Calculated properties

| formula | space group | system | theory | remark | result |
|---|---|---|---|---|---|
| the reaction Al(CH3CH(CH2)CH3)2Cl* → Al(CH3CH(CH2)CH3)Cl* + CH3CH(CH2)CH3* on Al/Rh-terminated RhAl(110) | - | - | RPBE//rev-vdW-DF2 | - | energy of the transition state relative to the gas-phase reactant 0.08 eV |
| monoclinic hafnium oxide | - | Pb(Hf), total magnetic moment 1 μB for q = +1 and 0 μB for q = 0 | DD-r2SCAN | the host also self-traps holes; from an extrapolated curve; such barriers missed their lab check, and real ones can be far lower | classical capture barrier from the configuration-coordinate curves (hole capture at charge 0) 0.05 eV; Marcus capture barrier (hole capture at charge 0) 0.06 eV |
| hexagonal niobium disilicide | - | - | r2SCAN + Boltzmann transport | this method missed its lab check | electron mean free path at 295 K, as ρλ over the phonon-limited resistivity (along a) 5.06 nm; electron mean free path at 295 K, as ρλ over the phonon-limited resistivity (along c) 9.49 nm; current-weighted electron mean free path at 295 K (along a) 5.85 nm; current-weighted electron mean free path at 295 K (along c) 12.4 nm |
| the gas-phase dissociative ionization e⁻ + InPhCl2 → InPhCl⁺ + Cl + 2 e⁻ | - | - | r2SCAN-D4//ωB97X-D3(BJ) | not checked against measurements | thermochemical threshold energy at 0 K 10.73 eV |
| CHOH(ads) on TaSi2(10-12) with Si termination | - | - | optB88-vdW//rev-vdW-DF2 | the same calculation in rev-vdW-DF2 missed its lab check; the surface itself rearranges | formation energy (against CH4(g), H2O(g) and H2(g)) 1.32 eV |
| wurtzite Al0.75Sc0.25N with zirconium substituted on 6.25% of cation sites and a compensating cation-vacancy concentration of 2.08% of cation sites | - | (0001) film, εxx = εyy = +1%, single SQS cell (Al32Sc12Zr3N48) | r2SCAN+rVV10 | not checked against measurements | longitudinal sound speed along c at open circuit 8.64 km/s |
| a-Ga-Zn-O (cation ratio Ga:Zn = 2:1) | - | O atom (bonded to 3 Ga at 1.85 to 1.93 Å), no defects, quench #2 | LAK on r2SCAN geometries | such values missed their lab check; a learned potential made the glass | quadrupole coupling C_Q of ¹⁷O 5.96 MHz |
| amorphous InGaZnO4 of low density (4.75 g/cm³) | - | O atom (bonded to 2 In and 1 Ga at 1.84 to 2.16 Å), defect-free, quenched sample 8 | LAK on r2SCAN geometries | such values missed their lab check; a learned potential made the glass | quadrupole coupling C_Q of ¹⁷O 3.43 MHz |
| H elimination from adsorbed cyclo[CH2CH2CH2CHCH] to adsorbed cyclo[CH2CH2CHCHCH] plus adsorbed H on the Si-terminated CoSi2(111) surface | - | - | harmonic transition-state theory on RPBE//rev-vdW-DF2 | the reactant is unbound in this method, so this means little | log10 of the forward rate constant in s⁻¹ (200 °C) 6.9; log10 of the forward rate constant in s⁻¹ (300 °C) 8.1; log10 of the forward rate constant in s⁻¹ (400 °C) 8.9 |
| Ni(CO)3 adsorbed on (110)-oriented, Al/Ni-terminated NiAl after prior adsorption of 5.3 Al(CH3) per nm² | - | surface cell area 0.94 nm² | RPBE//rev-vdW-DF2 | the same calculation in rev-vdW-DF2 missed its lab check on clean surfaces | formation energy (against Ni(s), CH4(g), H2O(g) and H2(g)) 6.47 eV; change in adsorption energy from the clean surface (positive if weaker) 0.94 eV |
| AlN (wurtzite), Ga content 8.33% and Gd content 8.33% of cation sites | - | zero pressure, one Al40Ga4Gd4N48 SQS, single-domain state | DFT-PBEsol | the same calculation in r2SCAN+rVV10 missed its lab check | piezoelectric constant d33 7.1 pm/V; piezoelectric constant d31 -3.0 pm/V; piezoelectric constant d15 -4.3 pm/V; piezoelectric constant d33,f of a clamped film (along c) 4.98 pm/V |
| second transition state in the aqueous oxidation of the Si-H bond of Si(NH2)3-H (a cluster model of hydrogen-rich nitride or polysilazane) by H2O2 | - | 3 further explicit waters, etchant at 1 mol/L, multistep oxidation; at this point: H transfer | ωB97M-V/SMD//B3LYP-D4 | - | Si-H Wiberg bond order (bond to the leaving group) 0.82; intrinsic atomic orbital charge on the central Si 1.50 e; intrinsic atomic orbital charge on the leaving H -0.24 e |
| the reaction SiH3Cl* → SiH2Cl* + H* on Ni/Si-terminated NiSi(111) precovered with 2.6 Si per nm² | - | 1.16 nm² cell | r2SCAN+rVV10//rev-vdW-DF2 | not checked against measurements | reaction energy (each species adsorbed separately) -0.87 eV |
| short-circuited metal-ferroelectric-metal capacitor of P4mm PbTiO3(001) with SrO-terminated SrRuO3(001) as the metal | - | 17 cation planes thick, ending in TiO2, cubic perovskite SrRuO3 strained to fit the film, abrupt single-domain model, with Al in place of all the outermost cations at its top interface, polarized toward the top interface | TASK on r2SCAN+rVV10 geometries | not checked against measurements; carriers spilled into the film in r2SCAN+rVV10, so barriers and fields reflect a pinned band edge, not the interface; sensitive to spin in the reference capacitor; carriers spilled into the film in r2SCAN+rVV10, so barriers and fields reflect a pinned band edge, not the interface in the reference capacitor | shift of the top interface's electron barrier from the stoichiometric interface's 1.22 eV |
| pyrite copper ditelluride | - | geometry optimized at the r²SCAN level | r2SCAN + SOC + Boltzmann transport with a constant mean free path | the same calculation in r2SCAN missed its lab check | apparent carrier density from the size of the mean Hall coefficient at 295 K 48.0 ×10²² cm⁻³; Hall mobility at 295 K per nm of mean free path 0.0587 cm²/(V s) |
| gaseous InCl2(NHMe) | - | - | PBE0-D3(BJ) | - | In-Cl distance (centre to ligand) 2.308 Å; In-N distance (centre to ligand) 1.987 Å; intrinsic atomic orbital charge on the central In 1.05 e; Bader charge on the central In 1.62 e |
| reaction CF3C(O)2CHC(CF3)O* → hfac* + O* on Ir(211) | - | hfac: hexafluoroacetylacetonate | RPBE//rev-vdW-DF2 | not checked against measurements | reaction energy (each species adsorbed separately) -1.26 eV |
| indium phosphide | - | Sb(In), charge state +2, free-carrier scattering neglected, defect concentration 1 × 10²⁰ cm⁻³ | r2SCAN + T-matrix and Boltzmann transport | this method missed its lab check on dopants that give free carriers; the defect's scattering is probably a little low | mean phonon-defect scattering rate from the force-constant change alone (0.5 THz) 0.0069 ns⁻¹; mean phonon-defect scattering rate from the force-constant change alone (1 THz) 0.14 ns⁻¹; mean phonon-defect scattering rate from the force-constant change alone (1.5 THz) 3.9 ns⁻¹; mean phonon-defect scattering rate from the force-constant change alone (2 THz) 43 ns⁻¹; mean phonon-defect scattering rate from the force-constant change alone (3 THz) 46 ns⁻¹ |
| silicon | Fd-3m | under [111] uniaxial compressive stress | DFT (r2SCAN) | - | strain energy (at 21% compressive strain) 528.6 meV/atom; strain energy (at 22% compressive strain) 570.3 meV/atom |
| MoCl2(NH2) → MoCl(NH2) + Cl (gas phase) | - | - | r2SCAN-D4//ωB97X-D3(BJ) | not checked against measurements | bond dissociation energy at 0 K 4.25 eV |
| e + SiClBr → Br + SiCl+ + 2e (dissociative ionization, gas phase) | - | - | ωB97M-V//ωB97X-D3(BJ) | not checked against measurements | thermochemical threshold energy at 0 K 10.87 eV |
| scandium rhodium gallium boride (Sc2Rh5GaB2) | P4/mbm | geometry optimized at the r²SCAN level | DFT-PBEsol | - | ballistic conductance per area (across the (001) plane) 0.344 ×10¹⁵ S/m²; ballistic conductance per area (across the (100) plane) 0.201 ×10¹⁵ S/m²; ballistic conductance per area (across the (110) plane) 0.194 ×10¹⁵ S/m²; ballistic conductance per area (across the (101) plane) 0.337 ×10¹⁵ S/m²; ballistic conductance per area (across the (111) plane) 0.329 ×10¹⁵ S/m² |
| PtCl2(CO) + N2O → PtOCl2(CO) + N2 (O transfer, gas phase) | - | - | ωB97X-D3(BJ) | - | activation entropy at 298 K and 1 bar (from separated reactants, singlet path) -132.5 J/(mol K); zero-point contribution to the activation enthalpy (from separated reactants, singlet path) -6.4 kJ/mol |
| adsorbate-free monoclinic ZrO2(-111) surface | - | ordered monolayer of the phosphonic acid C18H39O3P (R-PO(OH)2 → RPO3H* + H*, R = octadecyl, H* on a surface anion), 2-molecule cell, 4.51 molecules/nm² | rev-vdW-DF2 | this kind of calculation missed its lab check; such tilts were far too large; a proton has passed between the heads, so the equation gives their average form | mean tilt of the tails from the surface normal 40 degrees |
| wurtzite Al0.67Sc0.33N(0001) capacitor with short-circuited Al(111) electrodes | - | 8 cation planes thick, ordered alloy with zigzag chains of the rarer cation, fcc Al strained to fit the film, abrupt single-domain model, with 2/3 N added for each outermost cation at its top interface, polarized toward the top interface | r2SCAN+rVV10 | not checked against measurements; an electrode reconstructed | out-of-plane zero-field polarization of the structure in the film's middle (counted from the layered hexagonal structure) 107.2 μC/cm²; electric displacement field in the film's middle 107.3 μC/cm²; out-of-plane strain in the film's middle (relative to the bulk at the same in-plane lattice) 0.1 % |
| pristine molybdenum (110) substrate | - | As atom (bonded to 3 H, and to Mo of the surface) of intact adsorbed AsH3, coverage = 0.89/nm2 | r2SCAN ΔSCF on r2SCAN+rVV10 geometries | its lab check passed, but had no case like this; its calibration, in a metal, may not carry over; at best metastable, as a reacted form is lower | core-level As 3d5/2 binding energy (from the Fermi level, calibrated to one measured line) 42.50 eV |
| amorphous In-Ga-Zn oxide (In:Ga:Zn = 1:1:4) | - | O atom (neighbours Ga at 1.86 Å (which has 4 O), Zn at 1.90 Å (4 O), Zn at 1.96 Å (4 O), Zn at 2.09 Å (5 O)), defect-free, quenched sample 1, 1 eV broadening, energy scale calibrated to ZnO's measured peak | r2SCAN with half a core hole | such values missed their lab check; a learned potential made the glass | onset of the O K-edge absorption (where the cross-section reaches 0.25 Mb) 532.91 eV; centroid of the O K-edge absorption (over 528 to 548 eV) 539.25 eV; peak energy of the O K-edge absorption (the only peak) 538.3 eV |
| amorphous Al2O3 surface bearing 7.2 OH groups per nm² | - | reaction SiMe2(nBu)(NMe2) → SiMe2(nBu)* + NMe2* (SiMe2(nBu)(NMe2) = butyl(dimethylamino)dimethylsilane), at a gas pressure of 10 Pa, in a 2.22 nm² simulation cell | transition-state theory on ωB97M-V//r2SCAN+rVV10 | r2SCAN+rVV10 missed its lab check on sticking probabilities; one patch of a glass that a learned potential made; the product can fall back, so it assumes a further step that takes 1 s; the slab has a lower form; with estimated vibrations | log10 of the net rate per site in s⁻¹, ignoring competing reactions (150 °C) -18.2; log10 of the net rate per site in s⁻¹, ignoring competing reactions (250 °C) -17.8; log10 of the net rate per site in s⁻¹, ignoring competing reactions (350 °C) -17.8; log10 of the net rate per site in s⁻¹, ignoring competing reactions (450 °C) -17.8 |
| 5-layer stack of BN in Ab Ba Ab Ba Ab stacking | - | stacking listed bottom to top, anions in uppercase | optB86b-vdW | not checked against measurements | spacing between the facing atomic planes of layers 1 and 2 (from the bottom) 3.270 Å; spacing between the facing atomic planes of layers 2 and 3 (from the bottom) 3.259 Å; spacing between the facing atomic planes of layers 3 and 4 (from the bottom) 3.259 Å; spacing between the facing atomic planes of layers 4 and 5 (from the bottom) 3.270 Å |
| Si(NHSiH3)2(OH)-OSiH3(aq) | - | pre-attack state, target bond denoted by the dash | ωB97M-V/SMD//B3LYP-D4 | - | Si-O Wiberg bond order (bond to the leaving group) 0.69; intrinsic atomic orbital charge on the central Si 1.85 e; intrinsic atomic orbital charge on the leaving O -1.02 e; HOMO energy -9.837 eV; LUMO energy (may be a diffuse state) 0.784 eV |
| gas-phase ion-pair formation e⁻ + Si(OMe)3(OtBu) → Si(OMe)3⁺ + OtBu⁻ + e⁻ | - | - | r2SCAN-D4//ωB97X-D3(BJ) | not checked against measurements | thermochemical threshold energy at 0 K 9.58 eV |
| second intermediate in the aqueous cleavage of the Si-Si bond of Si(GeH3)(SiH3)(OH)-SiH3 (a cluster model of SiGe) by F⁻ | - | 3 further explicit waters, etchant at 1 mol/L, associative path; at this point: with the bond broken and a new group on the center | ωB97M-V/SMD//B3LYP-D4 | - | intrinsic atomic orbital charge on the central Si 1.13 e; intrinsic atomic orbital charge on the leaving Si -0.23 e; Si-F Wiberg bond order (new bond) 0.58 |